With HSE06, we obtain for HgCl in I4/mmm (remark: the highest of several in any direction) a LO(Γ) frequency of 301 cm-1.
When LiH (Fm-3m) is measured, the zone-centre TO phonon is 583.97 cm⁻¹. With HSE06, we obtain for B1 LiH a zone-centre transverse optical phonon frequency of 607 cm-1.